| Crystal | Case | Theory | Mean length of the Sn atom's bonds to the host (in an adatom's place) [Å] | Mean length of the Sn atom's bonds to the host (in the top atomic layer (a site that bears an adatom)) [Å] | Mean length of the Sn atom's bonds to the host (in the top atomic layer (a threefold site)) [Å] | Average bond length between Sn in the second atomic layer and its host neighbors [angstrom] | Mean Sn–host bond distance with Sn in the 3rd atomic layer [angstrom] | d_avg of the Sn–host bonds with Sn in atomic layer 6 [angstrom] |
|---|---|---|---|---|---|---|---|---|
| clean silicon (111) surface with a 2×2 array of adatoms | neutral Sn atom on Si's site, surface cell area 1.54 nm² | r2SCAN+rVV10 | 2.75 | 2.63 | 2.62 | 2.59 | 2.56 | 2.53 |